First-principles data

At the ωB97M-V//PBE0-D3(BJ) level, the gas-phase reaction TeH(iBu) → Te + isobutane (remark: not checked against measurements; spin-orbit coupling is treated only roughly) shows a reaction enthalpy at 298 K of 62.8 kJ/mol, a Gibbs energy of reaction at 298 K and 1 bar of 31 kJ/mol, a Gibbs energy of reaction at 500 K and 1 bar of 9 kJ/mol and a Gibbs energy of reaction at 700 K and 1 bar of -13 kJ/mol.
According to r2SCAN+rVV10, a surface Si atom (bonded to O and 2 N, and to O of the adsorbate; 2.1 Å below the adsorbate-free surface's top heavy atom) beside reacted MeCHO (turned into C2H6NO (with NH2 from the slab, on Si)) on amorphous Si2N2O with 1.7 NH2, 3.4 OH and 3.4 NH per nm² (surface concentration Γ = 0.85 nm⁻²) (remark: one small patch, and a learned potential made the glass; the surface is metastable, as it has a lower form; other products may be lower) has a bond length Si-O of 1.62 Å, a shortest bond length Si-N of 1.76 Å, a longest bond length Si-N of 1.77 Å and a bond length Si-O (to the adsorbate) of 1.62 Å.
According to r2SCAN+rVV10, MoCl5 adsorbed on a full inhibitor layer of acetylacetone (enol) (bound by Hacac + OH* → C5H7O2* + H2O; 2.8 per nm²), less one molecule per cell, on wurtzite-type CoO(0001) surface with a bridging OH coverage of 5.7 nm⁻² (model of the native oxide of Co) (supercell area of 1.40 nm²) (remark: not checked against measurements; a surface atom is drawn up, over an unknown barrier; includes a rearrangement of the surface) has a molecular adsorption energy (negative if bound) of -4.58 eV.
According to optB88-vdW//rev-vdW-DF2, the reaction CCHCHCCCHO* + O* → CCHCHCCCO* + OH* on Mo(111) (remark: the same calculation in rev-vdW-DF2 missed its lab check) has an activation barrier from the separately adsorbed reactants of 1.43 eV.
According to rev-vdW-DF2//r2SCAN+rVV10, the etch step (*O)SiF3 + NH3(g) → *OH + SiF3(NH2)(g) (NH3 breaking the last Si-O back bond; once the site has reacted with 1 HF) on α-quartz SiO2(0001) with 9.7 geminal silanols per nm² (1.44 nm² cell) (remark: not checked against measurements; a better way to the gas may need less) has a desorption energy of the gaseous product of 0.80 eV.
At the r2SCAN level, substitutional Ir on Al sites at the IrAl(110)/TaN(0001) interface (WC-type TaN, Ta-terminated) (substituting on the most compressed Al site, one antisite atom per 1.14 nm², matched at 9:16 surface cells, rotated by 5.9°, TaN strained by -0.4% and -4.2%) (remark: not checked against measurements; an idealized interface, with no sites tried inside the TaN) shows a segregation energy from a substitutional site in bulk IrAl (negative if bound) of -0.12 eV.
According to LAK on r2SCAN geometries, a Zn atom (bonded to 5 O at 1.96 to 2.42 Å) in amorphous mixed oxide of indium, gallium and zinc in the atomic proportions 2:1:1 (undefected host, quenched structure no. 4) (remark: such values missed their lab check; a learned potential made the glass) has a quadrupole coupling C_Q of ⁶⁷Zn of 34.6 MHz.
According to LAK on r2SCAN geometries, a Zn atom (bonded to 4 O at 1.94 to 2.07 Å) in low-density non-crystalline InGaZnO4 (mass density 5.53 g/cm³) (undefected host, quenched structure no. 5) (remark: such values missed their lab check; a learned potential made the glass) has a quadrupole coupling C_Q of ⁶⁷Zn of 19.8 MHz.
According to RPBE + defect scattering theory, Si-site Ir in CoSi2 (cobalt disilicide) (Fm-3m) (remark: not checked against measurements) has a residual resistivity in the dilute limit of 26.6 μΩ cm per at.%.
At the ωB97X-D3(BJ) level, gaseous HfF4(PMe3)⁺ (doublet, cation of: tetrafluoro(trimethylphosphine)hafnium) shows a Hirshfeld charge on the Hf atom of 1.03 e, a least positive Hirshfeld charge on one F atom of -0.25 e, a most positive Hirshfeld charge on one F atom of -0.24 e, a Hirshfeld charge on the trimethylphosphine ligand of 0.96 e, a Hirshfeld spin population on the Hf atom of 0.05 and a lowest Hirshfeld spin population on one F atom of 0.00.
At the r2SCAN level, As-doped 4H-SiC (P6₃mc, 0.781% of C sites substituted, 3.8×10²⁰ cm⁻³) (periodic array of neutral dopants, site beside 4 Si (hexagonal), at the undoped r2SCAN lattice, site symmetry 3m) (remark: not checked against measurements; another form is close in energy, and other methods may prefer it) shows a lattice strain along c if the cell were freed of 0.206 %, a lattice strain perpendicular to c if the cell were freed of 0.190 %, a linear lattice strain per dopant density of 5.16 Å³ and a calculated change in the band gap from the dopants' lattice strain alone of 0.000 eV.
At the r2SCAN ΔSCF on r2SCAN+rVV10 geometries level, a Cl atom (bonded to Hf; accepting an H bond from N; one of 3 alike) of intact adsorbed HfCl4 on β-Si3N4(0001) surface with 6.0 NH2 and 6.0 NH groups per nm² (surface concentration Γ = 0.67 nm⁻²) (remark: not checked against measurements) shows a core-level Cl 2p3/2 binding-energy shift (relative to Cl bonded to Hf in gaseous HfCl4) of -2.62 eV, an initial-state part of the Cl 2p3/2 shift (relative to Cl bonded to Hf in gaseous HfCl4) of -1.59 eV and a final-state (screening) part of the Cl 2p3/2 shift (relative to Cl bonded to Hf in gaseous HfCl4) of -1.03 eV.
According to B2GP-PLYP-D3(BJ)//ωB97X-D3(BJ), the gas-phase dissociative ionization e⁻ + BF3(NCMe) → BF3⁺ + MeCN + 2 e⁻ (NCMe: acetonitrile) (remark: not checked against measurements) has a thermochemical threshold energy at 0 K of 15.75 eV.
At the PBE0-D3(BJ)/SMD//B3LYP-D4 level, the aqueous cleavage of the Si-N bond of SiH2(NH2)-NHSiH3 (a cluster model of hydrogen-rich nitride or polysilazane) by H3PO4 (3 further explicit waters, etchant at 1 mol/L, an alternative to the lowest path found, associative path) (remark: this method missed its lab check; ωB97M-V's Si-N barriers are far below those from measured etch rates) shows a Gibbs energy barrier at 25 °C (largest rise from the reactants or any minimum reached first) of 32.4 kJ/mol.
According to r2SCAN ΔSCF on r2SCAN+rVV10 geometries, a surface Si atom (bonded to H and 2 Si, and to C of the adsorbate; 1.5 Å below the adsorbate-free surface's top heavy atom) beside reacted hexafluorobutadiene (split into C4F5 (on Si) and F (on Si)) on Si(100)-(2×1), with one OH and one H on each dimer, and every OH on the same side of the row (coverage 0.85 per nm²) (remark: its lab check passed, but had no case like this; other products may be lower) has a core-level Si 2p3/2 binding energy (from the vacuum level of the adsorbate-free surface, calibrated to one measured line) of 104.21 eV, a core-level Si 2p3/2 binding-energy shift (relative to the substrate's own line) of 0.64 eV, an initial-state part of the Si 2p3/2 shift (relative to the substrate's own line) of 0.22 eV and a final-state (screening) part of the Si 2p3/2 shift (relative to the substrate's own line) of 0.42 eV.
According to rev-vdW-DF2, CCC(C)O adsorbed on Ru(10-11) has a net Bader charge on the adsorbate of -1.25 e, a work function change on adsorption (one adsorbate per 0.93 nm²) of 0.76 eV and a highest harmonic wavenumber of the adsorbate of 1691 cm-1.
According to r2SCAN+rVV10, the reaction C4H9S* + H2 → BuSH + H* at a full inhibitor layer of butanethiol (bound by BuSH → C4H9S* + ½ H2; 6.1 per nm²) on clean copper (111) surface (supercell area of 1.48 nm²) has a Bader charge of the reacting S atom at the transition state of -0.34 e.
According to transition-state theory on HSE06-D3(BJ)//r2SCAN+rVV10, the reaction Ru(tmm)(CO)3 → Ru(tmm)(CO)2* + CO (Ru(tmm)(CO)3 = tricarbonyl(trimethylenemethane)ruthenium) at a full inhibitor layer of acetic acid (bound by AcOH + OH* → C2H3O2* + H2O; 4.1 per nm²), less one molecule per cell, on amorphous TiO2 with 4.1 OH per nm² (1.46 nm² cell, gas at 10 Pa) (remark: not checked against measurements; from a constrained structure, not a true saddle; one patch of a glass that a learned potential made; with estimated vibrations) has a log10 of the rate constant of the reaction from the adsorbed state in s⁻¹ (250 °C) of -4.5.
According to PBE0-D3(BJ)//ωB97X-D3(BJ), gaseous Cr(PF3)3⁻ (sextet, anion of: tris(trifluorophosphine)chromium) (remark: a ground state's spin is unsure) has an electronic energy of the doublet relative to the sextet of 0.21 eV and an electronic energy of the quartet relative to the sextet of 0.26 eV.
According to ωB97M-V/SMD//B3LYP-D4 with no outer waters, aqueous-phase [HfF(OH)(H2O)5]2+ (distorted pentagonal bipyramidal, singlet) has an intrinsic atomic orbital charge on Hf of 1.84 e, an intrinsic atomic orbital charge on the F ligand of -0.56 e, an intrinsic atomic orbital charge on the hydroxide ligand of -0.40 e, a mean intrinsic atomic orbital charge per water ligand of 0.22 e and an intrinsic atomic orbital charge on the most positive H of 0.451 e.
According to r2SCAN, Si-doped InGaZnO4 (R3m, 11.1% of In sites substituted, 1.4×10²¹ cm⁻³) (gallium and zinc occupying different crystal layers, neutral dopant superlattice, r2SCAN cell parameters of the undoped host, SOC excluded) (remark: the same calculation in HSE06 missed its lab check) has an optical effective mass along c (undoped host with as many electrons in rigid bands) of 0.519 m_e and an optical effective mass perpendicular to c (undoped host with as many electrons in rigid bands) of 0.444 m_e.
According to rev-vdW-DF2, the reaction SiH2Br* → SiH2* + Br* on Si-terminated Mo3Si(110) (remark: not checked against measurements) has a reaction energy (each species adsorbed separately) of -0.20 eV.
At the HSE06 on r2SCAN+rVV10 geometries level, the 180° domain wall on (11-20) in wurtzite CuBr (the armchair inversion boundary, at +3% biaxial strain across the polar axis) (remark: not checked against measurements; small changes of the gap are unreliable) shows a calculated band gap (of a single domain, on the supercell's k-mesh) of 2.17 eV, a calculated band gap (with the walls, on the supercell's k-mesh) of 2.17 eV, a valence band edge relative to a single domain's of -0.06 eV and a conduction band edge relative to a single domain's of -0.06 eV.
According to CCSD(T)//ωB97X-D3(BJ), the gas-phase dissociation ZnMe(nPr) → Zn(nPr) + CH3 (remark: not checked against measurements) has a bond dissociation energy at 0 K of 3.15 eV.